Simulation summary

compound  space group  system  theory  remark  result  measured
ZrSiO4  I41/amd  (100) surface, 9.9 Å film  PBEsol  -  ⟨d_NN⟩ 1.716 Å; film thickness (nucleus to nucleus) 8.961 Å; minimum atomic pair distance r_min 1.621 Å  -
TiZr3N2(010) surface  Amm2  7.7 Å film  LDA  -  calculated E_g 0.00 eV  -
ZrCuTlN2  P-4m2  neutral zirconium self-interstitial, 40-atom cell, from the pure elements  PET-OMat-S (machine-learned potential)  -  formation energy E_f -1.17 eV  -
zinc silicon nitride(11-20) surface  P3m1  9.1 Å film  PBE  -  valence band maximum below the vacuum level 5.11 eV  -
anti-NiAs-type niobium nitride(10-10) surface  -  12.9 Å film  LDA  -  density of states N(E) averaged over approximately E_F ± 0.2 eV 0.473 states/eV per atom  -
Na5Ag3O4  I4/mmm  neutral sodium antisite on the silver site (site 1 of 2), 24-atom cell  HSE06@PBE  -  calculated widest DOS gap near the Fermi level E_F 1.641 eV; calculated ε(lowest unoccupied) − ε(highest occupied) 1.641 eV  -
HgCdS2(11-20) surface  R3m  4.1 Å film  HSE06@PBE  -  electron affinity (EA) 3.83 eV  -
lead telluride  I4/mmm  neutral lead vacancy defect, under +1% of biaxial strain in the (001) plane, 32-atom cell, Pb-rich  LDA  doubtful  formation energy E_f 2.12 eV  -
SnSi7C8  Cm  bismuth atom occupying a silicon lattice site (site 4 of 7), 7.14% Bi  PBE  -  a-axis length 21.65 Å; lattice parameter b 3.199 Å; c 5.578 Å; average of the 4 shortest interatomic distances from the doping site 2.210 Å; relative change in mean atomic volume 4.225 %  -
Cd2SeTe(11-20) surface  P3m1  13.3 Å film  PBEsol  -  γ_surf 0.23 J m⁻²  -
MnP-type SnPd(001) surface  -  9.4 Å film  PBE  -  calculated E_g 0.00 eV  bulk SnPd (B31, Pnma): band gap 0 eV (a metal, no gap)
vanadium disulfide  P-3m1  -  PBE+D3(BJ)  -  density of states N(E) averaged over approximately E_F ± 0.2 eV 0.686 states/eV per atom; mean carrier speed at the Fermi energy 3.403 10⁵ m/s  -
B1 zinc oxide(110) surface  -  6.1 Å film  rigid-ion Morse (force field)  -  γ_surf 1.92 J m⁻²  -
Sn5Ge4Si  Cm  -  PBE  -  density of states N(E) averaged over approximately E_F ± 0.4 eV 0.093 states/eV per atom  -
diphosphorus triselenide  C2/m  -  PBE+D3(BJ)  -  B_0 31 GPa  -
α-molybdenum diboride  -  -  rev-vdW-DF2  -  density of states N(E) averaged over approximately E_F ± 0.2 eV 0.496 states/eV per atom; mean carrier speed at the Fermi energy 6.469 10⁵ m/s  -